Compound & Case & Method & Remark & Quadrupole coupling C_Q of ¹⁷O [MHz] \\
\hline
amorphous InGaZnO4 of low density (5.53 g/cm³) & O atom (bonded to 1 In, 1 Ga and 1 Zn at 1.84 to 2.07 Å), defect-free, quenched sample 8 & LAK on r2SCAN geometries & such values missed their lab check; a learned potential made the glass & 4.81 \\